DFT results

orthorhombic Al1 F4 Rb1 [Ima2, #46] by HSE -> computed minimum direct band gap 9.45 eV
trigonal Ni3 P1 Si5 [P3m1, #156] by r²SCAN -> hyperbolic bandwidth 0.00 eV, CIELAB chroma 9, color coordinate L* 74, CIELAB red–green component -2, color coordinate b* -9, lowest plasma energy ħω_p over all polarisations 4.29 eV
tetragonal Li3 Pb1 Pd4 [P4/mmm, #123] by r²SCAN -> room-temperature resistivity 8 μΩ cm
hexagonal Be1 C3 Mg1 Si2 [P6_3/mmc, #194] by r²SCAN -> net magnetic moment μ 0.0 μ_B/atom
trigonal Ca2 Hg1 N1 [P-3m1, #164], wavelength: 1550, thickness: 10 by GGA-PBEsol -> lowest plasma energy ħω_p over all polarisations 2.19 eV, middle principal plasma frequency normalised by the highest 1, width of the transparency window above the lowest plasmon 0.00 eV, R at 1550 nm 66 %, plasmonic figure of merit −ε′/ε″ at 1550 nm 3.49, color coordinate L* 62
cubic Ru1 Sb1 Zr1 [F-43m, #216] by r2SCAN+rVV10 -> computed band gap 0.0 eV
tetragonal As2 B1 Tl1 [I-42d, #122] by PBEsol, harmonic -> lowest zone-centre optic phonon wavenumber calculated with PBEsol (negative when imaginary) 50 1/cm, highest zone-centre vibrational frequency in PBEsol neglecting LO–TO splitting 555 1/cm, lowest phonon frequency at cell-doubling q-points (PBEsol, negative if imaginary) 39 1/cm, largest imaginary phonon frequency from PBEsol (shown as negative, 0 if none) 0 1/cm, PBEsol wavenumber of the highest phonon mode 568 1/cm, centroid of the PBEsol phonon density of states 240 1/cm
rhombohedral F1 Li7 [R-3m, #166] by r2SCAN+rVV10 -> mean atomic volume 17 A^3/atom
SmCrS3 [Pnma] by r²SCAN (remark: 4f levels left out) -> computed band gap 0.7 eV
SrTiSi2O7·3H2O [P1] by r²SCAN -> ρ 3.03 g cm⁻³, atomization energy per atom 5.11 eV atom⁻¹
Hg2AsOF5 [Pm] by HSE -> computed minimum direct band gap 3.49 eV
hexagonal As4 Cl1 K1 O6 [P6/mmm, #191] by the Bethe-Salpeter equation (on r2SCAN's bands) -> lowest singlet exciton binding energy from the Bethe–Salpeter equation 0.676 eV, splitting between the lowest singlet and the lowest bright exciton 0.000 meV, total oscillator strength of the first bright excitonic transition 6.11 per nm³, oscillator strength f of the lowest-energy bright exciton, maximized over light polarization 9.2 per nm³, E(S1) − E(T1) 695.9 meV
monoclinic As2 Ca1 Fe1 Li1 [P2_1/c, #14] by HSE -> E_f -0.8 eV atom⁻¹
trigonal C1 Cl2 Zr2 [P-3m1, #164] by r2SCAN+rVV10 -> mean atomic volume 18 A^3/atom
orthorhombic Sb1 Ta1 [Pnma, #62] by r²SCAN -> mean atomic volume 21 A^3/atom
trigonal Be2 Ca1 P2 [P-3m1, #164] by HSE -> computed minimum direct band gap 2.18 eV
tetragonal I1 Zr1 [P4/nmm, #129] by r2SCAN+rVV10, for the best-conducting or the mean polarisation -> photon energy at which the interband ε2 reaches 1 for the best-conducting or the mean polarization 0.40 eV, lowest plasmon energy for the most conductive or the average polarisation 1.31 eV
orthorhombic Cd1 Na4 O3 [Imm2, #44], temperature: 300, carriers: electrons, doping: 19 by AMSET in r2SCAN with spin-orbit coupling -> thermoelectric power from AMSET for 10¹⁹ electrons/cm³ at 300 K -156 μV K⁻¹
tetragonal Sb1 Te4 Th5 [I4/m, #87] by r2SCAN, for the best-conducting or the mean polarisation (remark: above a zero of ε1 at 2.18 eV that is too damped to count) -> lowest plasmon energy for the most conductive or the average polarisation 11.84 eV
1T-HfSe2 [P-3m1], temperature: 300 by Boltzmann equation in PET-MAD, on a structure that the potential relaxed and DFT didn't -> mean LTC at 300 K (phonon Boltzmann equation, machine-learned force field) 6.11 W/mK, largest principal value of the lattice thermal conductivity tensor at 300 K (machine learning interatomic potential, phonon BTE) 8.78 W/mK, κL along the lowest-κ direction at 300 K (MLIP, BTE) 0.75 W/mK, κL,max/κL,min at 300 K (MLIP, BTE) 11.66, direction-averaged LTC in the isotopically pure limit at 300 K (MLP-based phonon BTE) 6.16 W/mK, mean relative phonon linewidth at 300 K (BTE, machine-learning potential) 3.3 %
orthorhombic Ag1 Na1 S4 Y2 [Imma, #74] by r²SCAN -> net magnetic moment μ 0.0 μ_B/atom
HfTiRe2 [Fm-3m] by GGA-PBE -> spin polarization of the current (negative for minority spin) 0.0 %
NaZr2N3 [P-3m1] by HSE -> computed minimum direct band gap 3.44 eV
monoclinic Li7 Sn3 [P2_1/m, #11] by r²SCAN -> E_f -0.4 eV atom⁻¹
monoclinic Cs1 F7 Ge2 [P2, #3] by r2SCAN+rVV10 -> net magnetic moment μ 0.0 μ_B/atom
tetragonal Li4 O5 U1 [I4/m, #87] by r²SCAN -> ρ 5.78 g cm⁻³, formation energy with respect to competing phases -21 meV/atom, atomization energy per atom 5.31 eV atom⁻¹
trigonal Lu1 Pt2 Te6 [P-3m1, #164] by r²SCAN -> spin polarization of the current (negative for minority spin) 0.0 %
vacancy-ordered double perovskite Rb2PtBr6 [Fm-3m, #225] by r²SCAN -> mean atomic volume 32 A^3/atom
cubic Ir1 Nb3 [Pm-3n, #223] by LDA -> ρ 11.92 g cm⁻³, density of states at the Fermi energy 0.72 per eV per atom [measured: density 11.52 g/cm³]
monoclinic Bi1 Pb1 Se4 Y1 [P2/m, #10] by r2SCAN+rVV10 -> ρ 6.50 g cm⁻³, formation energy with respect to competing phases 43 meV/atom, atomization energy per atom 4.06 eV atom⁻¹
KICl2 [Pbca] by r2SCAN+rVV10 -> net magnetic moment μ 0.0 μ_B/atom
hexagonal Ba1 Mo3 N6 [P6_322, #182] by r²SCAN (remark: the magnetic order is undecided) -> maximum atomic magnetic moment μ_max 0.21 μB, magnetization 0.15 T, magnitude of the spin polarization at the Fermi level 50 %, energy advantage of parallel spin alignment over the best alternative arrangement 1 meV per magnetic atom